Calculations on the reaction Si-H* + Si2Cl6 → Si-Cl* + SiH(SiCl3)Cl2 (ligand's swap with surface hydrogen; SiCl3 = trichlorosilyl) on Si(100)-(2×1) with a monolayer of hydrogen (one H on every dimerized Si) (1.18 nm² cell) with HSE06-D3(BJ)//r2SCAN+rVV10 with a ωB97M-V cluster correction (remark: not checked against measurements) yield a reaction barrier with respect to the adsorbed initial state of 1.67 eV, a relative energy of the TS (separated reactants = 0) of 1.00 eV, a backward activation energy from the adsorbed product complex of 1.54 eV and an overall barrier height including desorption, max(Ej − Ei) over all states i and later states j of 1.67 eV.
With HSE06-D3(BJ)//r2SCAN+rVV10, we obtain for the etch step (*O)SiF3 + HF(g) → *OH + SiF4(g) (HF breaking the last Si-O back bond; once the site has reacted with 1 HF) on amorphous SiO₂ slab with an areal density of 4.1 OH per nm² (at a site where one Si atom starts bonded to F at 1.56, F at 1.57, F at 1.57, O at 1.59 Å, 1.45 nm² cell) (remark: r2SCAN+rVV10 missed its lab check on barriers; one patch of a glass that a learned potential made; one site of one small amorphous model; the saddle covers only part of the step; the surface is metastable, as it has a lower form) an energy barrier from the adsorbed state of 1.54 eV, a transition-state energy vs. reactants at infinite separation of 0.82 eV and a backward barrier from the adsorbed product state of 1.12 eV.
With RPBE//r2SCAN+rVV10, we obtain for the reaction NH3(g) + CH3* → NH2* + CH4(g) (exchange with a surface group; the molecule's H atom bonds to the surface group's C atom, and the rest of the molecule stays on the surface) at a surface Ga atom on otherwise hydrogen-terminated GaN(0001) surface with one substitutional scandium atom on the nearest same-sublattice top-layer site not bonded to the reaction site (H on three top atoms in four, a neighbouring Ga bears H, 1.05 nm² cell) (remark: not checked against measurements; the barrier may be largely the molecule's release from another site; the surface rearranged as it relaxed) an energy barrier measured from the adsorbed state of 1.62 eV, a saddle-point energy relative to the separated reactants of 1.32 eV and a backward barrier from the adsorbed products of 0.34 eV.
With HSE06-D3(BJ)//r2SCAN+rVV10, we obtain for the reaction O-H* + HfCl4 → O-HfCl3* + HCl on OH- and NH-terminated β-Si₃N₄(0001) (6.0 OH/nm², 6.0 NH/nm²) (1.50 nm² cell) (remark: r2SCAN+rVV10 missed its lab check on barriers; a lower path may exist; includes a surface proton's move; the slab has a lower form) a reaction barrier from the adsorbed state of 1.68 eV.
With rev-vdW-DF2//r2SCAN+rVV10, we obtain for the reaction Si2H6(g) → SiH3* + SiH3* (dissociative adsorption) at the two atoms of one dimer (bare Si and bare Si) on otherwise H-covered Si(001)-2×1, with one Ge atom in the nearest like top site that isn't bonded to the site (2.36 nm² cell) (remark: r2SCAN+rVV10 missed its lab check on barriers) an energy barrier measured from the adsorbed state of 0.40 eV, a saddle-point energy relative to the separated reactants of -0.02 eV, a reverse barrier height Eb,rev of 2.48 eV and an overall kinetic barrier (largest cumulative energy climb between any state and a later one) of 0.40 eV.
With optB88-vdW//r2SCAN+rVV10, we obtain for the reaction O-H* + Hf(NEtMe)4 → O-Hf(NEtMe)3* + HNEtMe (Hf(NEtMe)4 = tetrakis(ethylmethylamido)hafnium) at a full inhibitor layer of (dimethylamino)trimethylsilane (bound by SiMe3(NMe2) + H* → SiC3H9* + C2H7N; 2.5 per nm²), less one molecule per cell, on amorphous HfO₂ with 6.7 OH per 100 Å² of surface (1.19 nm² cell) (remark: not checked against measurements; crowded by its periodic images; one patch of a glass that a learned potential made; the top may be a constrained point on the way into the layer) a reaction barrier from the adsorbed state of 0.81 eV.